rhombohedral MgHfN$_2$ [R-3m], -1% strain applied along the [0001] axis / rVV10 / energy relative to the unstrained cell 1.378 meV/atom / uniaxial stress, positive in tension -3.414 GPa